With ωB97M-V//ωB97X-D3(BJ), we obtain for gaseous ZrCl3(acac) (name: (acetylacetonato)trichlorozirconium) (remark: not checked against measurements) a vertical ionisation energy (VIE) of 9.72 eV, an adiabatic ionization energy (AIE) of 9.10 eV, an E(neutral) − E(anion) with both at the neutral equilibrium geometry of 1.12 eV, an EA (adiabatic) of 1.69 eV and an E(neutral) − E(anion) at the anion's equilibrium geometry of 2.18 eV. With r²SCAN-D4//ωB97X-D3(BJ), we obtain for gaseous Cu(CNMe) (name: (methyl isocyanide)copper) (remark: not checked against measurements) a vertical ionisation energy (VIE) of 5.86 eV, an adiabatic ionization energy (AIE) of 5.82 eV, an adiabatic electron affinity (optimised anion fragmented but still loosely held together) of 0.59 eV and a vertical detachment energy (VDE) of the anion as a loosely bound fragment complex of 1.70 eV. Calculations on gaseous BFI2 (name: fluorodiiodoborane) with ωB97M-V//ωB97X-D3(BJ) yield a vertical ionisation energy (VIE) of 9.72 eV. With ωB97M-V//ωB97X-D3(BJ), we obtain for gaseous AsH2Ph (name: phenylarsine) (remark: not checked against measurements) a vertical ionisation energy (VIE) of 9.15 eV and an adiabatic ionization energy (AIE) of 8.46 eV.